DFT results

Si-O bond-breaking step in wet etching of Sn silicate by aqueous HF$_2$⁻ (cluster model Si(OH)$_3$-OSn(OH)$_3$), 3 added explicit waters, c(etchant) = 1 mol/L, along the associative path by ωB97M-V/SMD//B3LYP-D4 (remark: this method missed its lab check; includes the metal's uptake of water; the metal may hold too few waters; forms with a further bridge, which can be much lower, were left out) → relative electronic energy of the pre-reactive complex (separated reactants set to zero) -140.8 kJ mol⁻¹, electronic energy change from the separated reactants to the first transition state (forming the Si-F bond) -95.2 kJ mol⁻¹, electronic energy change from the separated reactants to the first intermediate (adduct) -109.9 kJ mol⁻¹, electronic energy ΔE of the second TS (transfer of H) measured from the separated reactants -106.7 kJ mol⁻¹, electronic energy of the addition intermediate Int2 relative to the separated-reactant asymptote -110.7 kJ mol⁻¹, electronic energy of the third transition state (3 hydrogen transfers) with respect to the isolated reactants -79.3 kJ mol⁻¹
the aqueous cleavage of the Si-C bond of Si(OH)3-CH3 (a cluster model of a low-k organosilicate) by F⁻, 3 further explicit waters, etchant at 1 mol/L, associative path by ωB97M-V/SMD//B3LYP-D4 (remark: this method missed its lab check) → relative electronic energy of the pre-reactive complex (separated reactants set to zero) -61.3 kJ mol⁻¹, electronic energy change from the separated reactants to the first transition state (forming the Si-F bond) -16.8 kJ mol⁻¹, ΔE$_{elec}$ of the intermediate (adduct) vs. separated reactants -29.5 kJ mol⁻¹, relative electronic energy of transition state 2 (Si-C scission and H transfer, separated reactants as zero) 99.6 kJ mol⁻¹, electronic energy of the exit-channel complex relative to the separated-reactant asymptote -121.2 kJ mol⁻¹
aqueous cleavage of the Si-F bond of Si(SiH3)3-F (a cluster model of silicon after a halogen's etch) by water (helped by NH4⁺), adduct-free direct pathway, 1 M etchant, 3 added explicit waters by ωB97M-V/SMD//B3LYP-D4 (remark: this method missed its lab check) → relative electronic energy of the pre-reactive complex (separated reactants set to zero) -36.6 kJ mol⁻¹, electronic energy of the transition state relative to the separated reactants (Si-O forms, Si-F breaks and 4 H transfers) 18.2 kJ/mol, electronic energy of the exit-channel complex relative to the separated-reactant asymptote -14.8 kJ mol⁻¹
aqueous cleavage of the B-O bond of [B(OH)3-OSiH3]⁻ (a cluster model of borosilicate glass) by H3PO4, with 3 extra water molecules treated explicitly, 1 mol L⁻¹ etchant, via a dissociative pathway by ωB97M-V/SMD//B3LYP-D4 (remark: this method missed its lab check) → relative electronic energy of the pre-reactive complex (separated reactants set to zero) -84.4 kJ mol⁻¹, electronic energy of the first transition state relative to the separated reactants (B-O breaks) -64.1 kJ/mol, electronic energy of the intermediate relative to the separated reactants (with the bond broken and nothing in its place) -98.9 kJ/mol, E$_{el}$(TS2, B–O forming) − E$_{el}$(separated reactants) -64.8 kJ mol⁻¹, electronic energy of the exit-channel complex relative to the separated-reactant asymptote -76.4 kJ mol⁻¹
the aqueous cleavage of the Hf-O bond of Hf(OH)3-OY(OH)2(H2O) (a cluster model of doped or mixed HfO2) by OH⁻, 3 further explicit waters, etchant at 1 mol/L, hydrolysis by ωB97M-V/SMD//B3LYP-D4 (remark: this method missed its lab check; includes the metal's uptake of water; the metal may hold too few waters; forms with a further bridge, which can be much lower, were left out) → relative electronic energy of the pre-reactive complex (separated reactants set to zero) -207.6 kJ mol⁻¹, electronic energy of the Hf–O bond-breaking TS with respect to the isolated reactants -152.6 kJ mol⁻¹, electronic energy of the exit-channel complex relative to the separated-reactant asymptote -154.2 kJ mol⁻¹
Zn-O bond cleavage in Zn(OH)(H$_2$O)$_2$-OIn(OH)$_2$(H$_2$O) (a cluster model for In, Ga, Zn or Sn oxides such as IGZO or ITO) by aqueous H$_3$PO$_4$, pathway with the entering group first bound to the metal, at 1 M etchant with 3 more explicit waters by ωB97M-V/SMD//B3LYP-D4 (remark: this method missed its lab check; includes the metal's uptake of water; the metal may hold too few waters; forms with a further bridge, which can be much lower, were left out) → relative electronic energy of the pre-reactive complex (separated reactants set to zero) -132.3 kJ mol⁻¹, electronic energy change from the separated reactants to the first transition state (forming the Zn-O bond) -129.6 kJ mol⁻¹, electronic energy of the intermediate (bond intact, new non-water ligand on the metal) relative to separated reactants -163.9 kJ mol⁻¹, electronic energy change from the isolated reactants to transition state 2 (Zn-O bond dissociation) -119.1 kJ mol⁻¹, electronic energy of the exit-channel complex relative to the separated-reactant asymptote -141.4 kJ mol⁻¹
the aqueous oxidation of the Si-Ge bond of SiH(GeH3)(SiH3)-GeH3 (a cluster model of SiGe) by peracetic acid, 3 further explicit waters, etchant at 1 mol/L, one-step oxidation by ωB97M-V/SMD//B3LYP-D4 (remark: this method missed its lab check) → relative electronic energy of the pre-reactive complex (separated reactants set to zero) -31.7 kJ mol⁻¹, electronic energy of the transition state relative to the separated reactants (Si-O forms, Ge-O forms, Si-Ge breaks, O-O breaks and H transfer) 71.3 kJ/mol, electronic energy of the exit-channel complex relative to the separated-reactant asymptote -453.6 kJ mol⁻¹
aqueous oxidation of the Si-H bond of Si(OSiH3)3-H (a cluster model of silicon's native oxide) by peracetic acid with HF, 1 mol dm⁻³ preassociated etchant, 3 further water molecules treated explicitly, oxidation in more than one elementary step by ωB97M-V/SMD//B3LYP-D4 (remark: this method missed its lab check) → relative electronic energy of the pre-reactive complex (separated reactants set to zero) -28.8 kJ mol⁻¹, TS1 electronic energy relative to infinitely separated reactants (Si-O bond forming, H transferring) 12.5 kJ mol⁻¹, ΔE$_{elec}$ of the intermediate (adduct) vs. separated reactants 6.9 kJ mol⁻¹, electronic energy of the second transition state relative to the separated reactants (H-O forms, Si-H breaks, O-O breaks and 2 H transfers) 47.5 kJ/mol, electronic energy of the exit-channel complex relative to the separated-reactant asymptote -503.3 kJ mol⁻¹
nucleophilic attack by F⁻(aq) on the SiON model cluster Si(NHSiH$_3$)(OSiH$_3$)(OH)-OSiH$_3$ with rupture of the Si–O bond, 3 added explicit waters, c(etchant) = 1 mol/L, along the associative path by ωB97M-V/SMD//B3LYP-D4 (remark: this method missed its lab check) → relative electronic energy of the pre-reactive complex (separated reactants set to zero) -52.6 kJ mol⁻¹, electronic energy change from the separated reactants to the first transition state (forming the Si-F bond) -45.1 kJ mol⁻¹, ΔE$_{elec}$ of the intermediate (adduct) vs. separated reactants -67.8 kJ mol⁻¹, electronic energy change from the isolated reactants to transition state 2 (Si-O bond dissociation) -13.9 kJ mol⁻¹, electronic energy of the exit-channel complex relative to the separated-reactant asymptote -34.1 kJ mol⁻¹
aqueous reaction Hf(OH)$_3$-NH$_2$ + F⁻ (Hf–N cleavage, cluster model of an oxidized Hf nitride surface), pathway with the entering group first bound to the metal, at 1 M etchant with 3 more explicit waters by ωB97M-V/SMD//B3LYP-D4 (remark: this method missed its lab check; includes the metal's uptake of water; the metal may hold too few waters) → relative electronic energy of the pre-reactive complex (separated reactants set to zero) -178.8 kJ mol⁻¹, electronic energy change from the separated reactants to the first transition state (forming the Hf-F bond) -157.1 kJ mol⁻¹, electronic energy of the intermediate (bond intact, new non-water ligand on the metal) relative to separated reactants -208.7 kJ mol⁻¹, electronic energy change from the isolated reactants to transition state 2 (Hf-N bond dissociation) -168.0 kJ mol⁻¹, electronic energy of the exit-channel complex relative to the separated-reactant asymptote -196.2 kJ mol⁻¹
H$_2$O$_2$-induced Ge–Si bond oxidation with F⁻ participation in aqueous medium for a cluster mimicking SiGe (Ge(SiH$_3$)(OH)$_2$-SiH$_3$), 1 mol dm⁻³ preassociated etchant, 3 further water molecules treated explicitly, oxidation in more than one elementary step by ωB97M-V/SMD//B3LYP-D4 (remark: this method missed its lab check) → relative electronic energy of the pre-reactive complex (separated reactants set to zero) -47.5 kJ mol⁻¹, electronic energy of the first intermediate relative to the separated reactants (with the bond whole) -49.0 kJ/mol, electronic energy of the second transition state relative to the separated reactants (Si-O forms, Ge-Si breaks and H transfer) -10.6 kJ/mol, electronic energy of the second intermediate relative to the separated reactants (with the bond broken and nothing in its place) -60.5 kJ/mol, third-step (Si–F bond scission) transition-state electronic energy relative to the reactants at infinite separation -11.6 kJ mol⁻¹, electronic energy of the third intermediate relative to the separated reactants (with the bond broken and nothing in its place) -36.8 kJ/mol
attack of H$_2$O$_2$ on the oxidized titanium nitride surface model Ti(OH)$_3$-NHTi(OH)$_3$ in water that cleaves Ti–N and leaves O–O intact, pathway with the entering group first bound to the metal, at 1 M etchant with 3 more explicit waters by ωB97M-V/SMD//B3LYP-D4 (remark: this method missed its lab check; includes the metal's uptake of water; the metal may hold too few waters; forms with a further bridge, which can be much lower, were left out) → relative electronic energy of the pre-reactive complex (separated reactants set to zero) -81.0 kJ mol⁻¹, electronic energy change from the separated reactants to the first transition state (forming the Ti-O bond) -69.9 kJ mol⁻¹, electronic energy ΔE of intermediate 1 (bond unbroken, new ligand other than H₂O on the metal centre) with respect to the free reactants -97.0 kJ mol⁻¹, electronic energy ΔE of the second TS (transfer of H) measured from the separated reactants -57.3 kJ mol⁻¹, relative electronic energy of intermediate 2 with the bond uncleaved and a new ligand other than water at the metal center (separated reactants = 0) -80.9 kJ mol⁻¹, electronic energy of the third transition state relative to the separated reactants (Ti-O forms and H transfer) -81.5 kJ/mol
H$_3$O⁺-mediated hydrolysis of the Si–O bond of Si(OCH$_2$CH$_3$)$_3$-OCH$_2$CH$_3$ in water, 3 added explicit waters, c(etchant) = 1 mol/L, along the associative path by ωB97M-V/SMD//B3LYP-D4 (remark: this method missed its lab check; probably too high, as the hydronium must stay beside the bond) → relative electronic energy of the pre-reactive complex (separated reactants set to zero) -58.3 kJ mol⁻¹, TS1 electronic energy relative to infinitely separated reactants (Si-O bond forming, H transferring) 5.0 kJ mol⁻¹, ΔE$_{elec}$ of the intermediate (adduct) vs. separated reactants -13.4 kJ mol⁻¹, relative electronic energy of transition state 2 (Si-O scission and H transfer, separated reactants as zero) 2.0 kJ mol⁻¹, electronic energy of the exit-channel complex relative to the separated-reactant asymptote -54.1 kJ mol⁻¹
the aqueous cleavage of the Sn-N bond of Sn(OH)3-NHSn(OH)3 (a cluster model of the oxidised surface of a nitride of Sn) by H3PO4, 3 further explicit waters, etchant at 1 mol/L, a path on which the metal first binds the new group by ωB97M-V/SMD//B3LYP-D4 (remark: this method missed its lab check; includes the metal's uptake of water; the metal may hold too few waters; forms with a further bridge, which can be much lower, were left out) → relative electronic energy of the pre-reactive complex (separated reactants set to zero) -159.1 kJ mol⁻¹, electronic energy change from the separated reactants to the first transition state (forming the Sn-O bond) -159.0 kJ mol⁻¹, electronic energy of the intermediate (bond intact, new non-water ligand on the metal) relative to separated reactants -221.4 kJ mol⁻¹, electronic energy of the exit-channel complex relative to the separated-reactant asymptote -187.8 kJ mol⁻¹
Si–Cl bond-breaking reaction of Si(OH)$_3$-Cl with water in the aqueous phase, extra explicit H2O: 3, medium: pure water, mechanism: associative by ωB97M-V/SMD//B3LYP-D4 (remark: this method missed its lab check) → relative electronic energy of the pre-reactive complex (separated reactants set to zero) -42.8 kJ mol⁻¹, electronic energy change from the separated reactants to the first transition state (forming the Si-O bond) -17.4 kJ mol⁻¹, ΔE$_{elec}$ of the intermediate (adduct) vs. separated reactants -40.2 kJ mol⁻¹, electronic energy change from the isolated reactants to transition state 2 (Si-Cl bond dissociation) -36.5 kJ mol⁻¹, electronic energy of the exit-channel complex relative to the separated-reactant asymptote -78.2 kJ mol⁻¹
the aqueous cleavage of the Si-H bond of SiH(SiH3)2-H (a cluster model of silicon) by OH⁻, 2 further explicit waters, etchant at 1 mol/L, associative path by ωB97M-V/SMD//B3LYP-D4 (remark: this method missed its lab check) → relative electronic energy of the pre-reactive complex (separated reactants set to zero) -19.6 kJ mol⁻¹, electronic energy change from the separated reactants to the first transition state (forming the Si-O bond) -20.8 kJ mol⁻¹, electronic energy change from the separated reactants to the first intermediate (adduct) -32.8 kJ mol⁻¹, electronic energy ΔE of intermediate 2 (after bond scission, with a new group bound to the centre) referenced to the free reactants 4.3 kJ mol⁻¹, electronic energy of TS3 (H transfer) relative to the separated reactants 9.8 kJ mol⁻¹, electronic energy of the exit-channel complex relative to the separated-reactant asymptote -91.8 kJ mol⁻¹
aqueous cleavage of the Sn-O bond of Sn(OH)3-OGa(OH)2(H2O) (a cluster model of an oxide of In, Ga, Zn or Sn, such as IGZO or ITO) by water, 3 extra explicit H2O, pure water, hydrolysis reaction by ωB97M-V/SMD//B3LYP-D4 (remark: this method missed its lab check; includes the metal's uptake of water; the metal may hold too few waters; forms with a further bridge, which can be much lower, were left out) → relative electronic energy of the pre-reactive complex (separated reactants set to zero) -133.8 kJ mol⁻¹, electronic energy of the Sn–O bond-breaking TS with respect to the isolated reactants -86.3 kJ mol⁻¹, electronic energy of the exit-channel complex relative to the separated-reactant asymptote -97.5 kJ mol⁻¹
hydrolytic cleavage of the silicon–nitrogen bond of the SiCN model compound Si(NH$_2$)$_3$-N(CH$_3$)SiH$_3$ by H2O in an aqueous medium, extra explicit H2O: 3, medium: pure water, mechanism: associative by ωB97M-V/SMD//B3LYP-D4 (remark: this method missed its lab check) → relative electronic energy of the pre-reactive complex (separated reactants set to zero) -41.1 kJ mol⁻¹, electronic energy change from the separated reactants to the first transition state (forming the Si-O bond) 27.3 kJ mol⁻¹, electronic energy change from the separated reactants to the first intermediate (adduct) -69.5 kJ mol⁻¹, electronic energy ΔE of the second TS (transfer of H) measured from the separated reactants -31.4 kJ mol⁻¹, electronic energy of the addition intermediate Int2 relative to the separated-reactant asymptote -42.6 kJ mol⁻¹, electronic energy of TS3 (H transfer) relative to the separated reactants 8.2 kJ mol⁻¹
Si nitride Si-N scission by HF (Si(OH)$_3$-NHSiH$_3$ cluster, aqueous phase), 3 added explicit waters, c(etchant) = 1 mol/L, along the associative path by ωB97M-V/SMD//B3LYP-D4 (remark: this method missed its lab check) → relative electronic energy of the pre-reactive complex (separated reactants set to zero) -32.7 kJ mol⁻¹, electronic energy change from the separated reactants to the first transition state (forming the Si-F bond) -22.6 kJ mol⁻¹, ΔE$_{elec}$ of the intermediate (adduct) vs. separated reactants -84.1 kJ mol⁻¹, electronic energy change from the isolated reactants to transition state 2 (Si-N bond dissociation) -70.0 kJ mol⁻¹, electronic energy of the exit-channel complex relative to the separated-reactant asymptote -89.7 kJ mol⁻¹
aqueous-phase silicon–oxygen bond scission by HF with H$_3$O⁺ participation in silicon oxynitride modeled as the Si(NH$_2$)(OH)$_2$-OSiH$_3$ cluster, 3 more waters included explicitly, 1 mol dm⁻³ etchant with its components already associated, proceeds associatively by ωB97M-V/SMD//B3LYP-D4 (remark: this method missed its lab check) → relative electronic energy of the pre-reactive complex (separated reactants set to zero) -89.6 kJ mol⁻¹, electronic energy change from the separated reactants to the first transition state (forming the Si-F bond) -79.9 kJ mol⁻¹, ΔE$_{elec}$ of the intermediate (adduct) vs. separated reactants -138.4 kJ mol⁻¹, relative electronic energy of transition state 2 (Si-O scission and H transfer, separated reactants as zero) -80.9 kJ mol⁻¹, electronic energy of the exit-channel complex relative to the separated-reactant asymptote -123.2 kJ mol⁻¹
the aqueous cleavage of the Si-O bond of Si(OSiH3)2(CH3)-OSiH3 (a cluster model of a low-k organosilicate) by F⁻, 3 further explicit waters, etchant at 1 mol/L, associative path by ωB97M-V/SMD//B3LYP-D4 (remark: this method missed its lab check) → relative electronic energy of the pre-reactive complex (separated reactants set to zero) -32.4 kJ mol⁻¹, electronic energy change from the separated reactants to the first transition state (forming the Si-F bond) -23.9 kJ mol⁻¹, ΔE$_{elec}$ of the intermediate (adduct) vs. separated reactants -33.9 kJ mol⁻¹, electronic energy change from the isolated reactants to transition state 2 (Si-O bond dissociation) -0.4 kJ mol⁻¹, electronic energy of the exit-channel complex relative to the separated-reactant asymptote -5.3 kJ mol⁻¹
aqueous oxidation of the Si-Si bond of SiH(OH)-Si on an edge of a ten-atom cage cut from silicon and capped with H, as on a (100) face (a cluster model of silicon) by peracetic acid, extra explicit H2O: 3, etchant: 1 mol/L, reaction type: multistep oxidation by ωB97M-V/SMD//B3LYP-D4 (remark: this method missed its lab check) → relative electronic energy of the pre-reactive complex (separated reactants set to zero) -45.7 kJ mol⁻¹, electronic energy ΔE of transition state 1 (3 hydrogen transfers and Si–O bond formation) referenced to the free reactants 17.6 kJ mol⁻¹, ΔE$_{elec}$ of the intermediate (adduct) vs. separated reactants -26.4 kJ mol⁻¹, electronic energy of the second transition state relative to the separated reactants (2 Si-O bonds form, Si-Si breaks and O-O breaks) 19.6 kJ/mol, electronic energy of the exit-channel complex relative to the separated-reactant asymptote -556.0 kJ mol⁻¹
reaction of H$_2$O$_2$ with Ge(OH)F$_2$–OGe(OH)$_3$ (model compound for GeO$_2$) in water that cleaves the Ge–O linkage but not the reagent's O–O bond, 3 added explicit waters, c(etchant) = 1 mol/L, along the associative path by ωB97M-V/SMD//B3LYP-D4 (remark: this method missed its lab check) → relative electronic energy of the pre-reactive complex (separated reactants set to zero) -57.3 kJ mol⁻¹, electronic energy change from the separated reactants to the first transition state (forming the Ge-O bond) -50.2 kJ mol⁻¹, electronic energy change from the separated reactants to the first intermediate (adduct) -84.4 kJ mol⁻¹, E$_{el}$(TS2, Ge–O forming) − E$_{el}$(separated reactants) -60.1 kJ mol⁻¹, electronic energy of the addition intermediate Int2 relative to the separated-reactant asymptote -66.4 kJ mol⁻¹, electronic energy of TS3 (H transfer) relative to the separated reactants -54.9 kJ mol⁻¹
aqueous cleavage of the Si-Br bond of Si(SiH3)3-Br (a cluster model of silicon after a halogen's etch) by HO2⁻ (keeping its O-O bond), 3 added explicit waters, c(etchant) = 1 mol/L, along the associative path by ωB97M-V/SMD//B3LYP-D4 (remark: this method missed its lab check) → relative electronic energy of the pre-reactive complex (separated reactants set to zero) -26.7 kJ mol⁻¹, ΔE$_{elec}$ of the intermediate (adduct) vs. separated reactants -69.6 kJ mol⁻¹, relative electronic energy of transition state 2 (Si-Br scission and H transfer, separated reactants as zero) -55.9 kJ mol⁻¹, electronic energy of the exit-channel complex relative to the separated-reactant asymptote -132.4 kJ mol⁻¹
reaction of the F⁻ anion with Si(OH)$_3$–OSi(OH)$_3$ (model compound for SiO$_2$) that cleaves the Si–O linkage in water, 3 added explicit waters, c(etchant) = 1 mol/L, along the associative path by ωB97M-V/SMD//B3LYP-D4 (remark: this method missed its lab check) → relative electronic energy of the pre-reactive complex (separated reactants set to zero) -86.6 kJ mol⁻¹, electronic energy change from the separated reactants to the first transition state (forming the Si-F bond) -66.1 kJ mol⁻¹, ΔE$_{elec}$ of the intermediate (adduct) vs. separated reactants -80.8 kJ mol⁻¹, electronic energy change from the isolated reactants to transition state 2 (Si-O bond dissociation) -39.5 kJ mol⁻¹, electronic energy of the exit-channel complex relative to the separated-reactant asymptote -64.3 kJ mol⁻¹
the aqueous cleavage of the In-N bond of [In(OH)3-NH2]⁻ (a cluster model of InN in an alkali) by H2O2 (keeping its O-O bond), 3 further explicit waters, etchant at 1 mol/L, a path on which the metal first binds the new group by ωB97M-V/SMD//B3LYP-D4 (remark: this method missed its lab check; includes the metal's uptake of water; the metal may hold too few waters) → relative electronic energy of the pre-reactive complex (separated reactants set to zero) -135.7 kJ mol⁻¹, electronic energy ΔE of transition state 1 (2 hydrogen transfers and In–O bond formation) referenced to the free reactants -105.6 kJ mol⁻¹, electronic energy of the intermediate (bond intact, new non-water ligand on the metal) relative to separated reactants -137.0 kJ mol⁻¹, electronic energy change from the isolated reactants to transition state 2 (In-N bond dissociation) -99.7 kJ mol⁻¹, electronic energy of the exit-channel complex relative to the separated-reactant asymptote -104.1 kJ mol⁻¹
the aqueous cleavage of the Si-N bond of Si(NH2)(OH)2-N(SiH3)2 (a cluster model of silicon nitride) by HF with H3O⁺, 3 further explicit waters, etchant at 1 mol/L, its parts already together, associative path by ωB97M-V/SMD//B3LYP-D4 (remark: this method missed its lab check) → relative electronic energy of the pre-reactive complex (separated reactants set to zero) -94.1 kJ mol⁻¹, TS1 electronic energy relative to infinitely separated reactants (Si-F bond forming, H transferring) -79.6 kJ mol⁻¹, electronic energy change from the separated reactants to the first intermediate (adduct) -129.8 kJ mol⁻¹, electronic energy ΔE of the second TS (transfer of H) measured from the separated reactants -100.0 kJ mol⁻¹, electronic energy of the addition intermediate Int2 relative to the separated-reactant asymptote -135.8 kJ mol⁻¹, third-step (Si–N bond scission) transition-state electronic energy relative to the reactants at infinite separation -116.0 kJ mol⁻¹
HF$_2$⁻-mediated Al–N bond scission in the AlN model cluster Al(OH)$_2$(H$_2$O)-NHAl(OH)$_2$(H$_2$O) in water, pathway with the entering group first bound to the metal, at 1 M etchant with 3 more explicit waters by ωB97M-V/SMD//B3LYP-D4 (remark: this method missed its lab check; includes the metal's uptake of water; the metal may hold too few waters; forms with a further bridge, which can be much lower, were left out) → relative electronic energy of the pre-reactive complex (separated reactants set to zero) -82.8 kJ mol⁻¹, electronic energy change from the separated reactants to the first transition state (forming the Al-F bond) -67.0 kJ mol⁻¹, electronic energy ΔE of intermediate 1 (bond unbroken, new ligand other than H₂O on the metal centre) with respect to the free reactants -112.8 kJ mol⁻¹, E$_{el}$(TS2, Al–F forming) − E$_{el}$(separated reactants) -83.5 kJ mol⁻¹, relative electronic energy of intermediate 2 with the bond uncleaved and a new ligand other than water at the metal center (separated reactants = 0) -159.6 kJ mol⁻¹, third-step (Al–N bond scission) transition-state electronic energy relative to the reactants at infinite separation -103.7 kJ mol⁻¹
the aqueous cleavage of the Ga-O bond of Ga(OH)2(H2O)-OGa(OH)2(H2O) (a cluster model of Ga2O3) by HO2⁻ (keeping its O-O bond), 3 further explicit waters, etchant at 1 mol/L, a path on which the metal first binds the new group by ωB97M-V/SMD//B3LYP-D4 (remark: this method missed its lab check; includes the metal's uptake of water; the metal may hold too few waters; forms with a further bridge, which can be much lower, were left out) → relative electronic energy of the pre-reactive complex (separated reactants set to zero) -138.2 kJ mol⁻¹, electronic energy change from the separated reactants to the first transition state (forming the Ga-O bond) -97.5 kJ mol⁻¹, electronic energy ΔE of intermediate 1 (bond unbroken, new ligand other than H₂O on the metal centre) with respect to the free reactants -102.8 kJ mol⁻¹, electronic energy ΔE of the second TS (transfer of H) measured from the separated reactants -99.5 kJ mol⁻¹, relative electronic energy of intermediate 2 with the bond uncleaved and a new ligand other than water at the metal center (separated reactants = 0) -111.6 kJ mol⁻¹, electronic energy of the third transition state (2 hydrogen transfers) with respect to the isolated reactants -91.6 kJ mol⁻¹
wet chemical oxidation of the Si-Si bond of Si(SiH$_3$)F$_2$-SiH$_3$ (Si cluster model) with aqueous Br$_2$, oxidation in a single elementary step, 1 molar etchant, 3 more waters included explicitly by ωB97M-V/SMD//B3LYP-D4 (remark: this method missed its lab check) → relative electronic energy of the pre-reactive complex (separated reactants set to zero) -43.2 kJ mol⁻¹, electronic energy of the transition state relative to the separated reactants (Si-O forms, Si-Br forms, Si-Si breaks, Br-Br breaks and H transfer) 14.1 kJ/mol, electronic energy of the exit-channel complex relative to the separated-reactant asymptote -404.6 kJ mol⁻¹
aqueous reaction of H$_3$PO$_4$ with the In-silicate model cluster [In(OH)$_3$-OSi(OH)$_3$]⁻ to break the In-O bond, pathway with the entering group first bound to the metal, at 1 M etchant with 3 more explicit waters by ωB97M-V/SMD//B3LYP-D4 (remark: this method missed its lab check; includes the metal's uptake of water; the metal may hold too few waters; forms with a further bridge, which can be much lower, were left out) → relative electronic energy of the pre-reactive complex (separated reactants set to zero) -141.9 kJ mol⁻¹, electronic energy ΔE of intermediate 1 (bond unbroken, new ligand other than H₂O on the metal centre) with respect to the free reactants -165.2 kJ mol⁻¹, electronic energy ΔE of the second TS (transfer of H) measured from the separated reactants -131.4 kJ mol⁻¹, relative electronic energy of intermediate 2 with the bond uncleaved and a new ligand other than water at the metal center (separated reactants = 0) -140.4 kJ mol⁻¹, third-step (In–O bond scission) transition-state electronic energy relative to the reactants at infinite separation -122.5 kJ mol⁻¹, electronic energy of the exit-channel complex relative to the separated-reactant asymptote -136.9 kJ mol⁻¹
H$_2$PO$_4$⁻-mediated Al–N bond scission in the AlN model cluster Al(OH)$_2$(H$_2$O)-NHAl(OH)$_2$(H$_2$O) in water, pathway with the entering group first bound to the metal, at 1 M etchant with 3 more explicit waters by ωB97M-V/SMD//B3LYP-D4 (remark: this method missed its lab check; includes the metal's uptake of water; the metal may hold too few waters; forms with a further bridge, which can be much lower, were left out) → relative electronic energy of the pre-reactive complex (separated reactants set to zero) -93.9 kJ mol⁻¹, electronic energy change from the separated reactants to the first transition state (forming the Al-O bond) -70.5 kJ mol⁻¹, electronic energy of the intermediate (bond intact, new non-water ligand on the metal) relative to separated reactants -120.4 kJ mol⁻¹, electronic energy change from the isolated reactants to transition state 2 (Al-N bond dissociation) -68.7 kJ mol⁻¹, electronic energy of the exit-channel complex relative to the separated-reactant asymptote -150.5 kJ mol⁻¹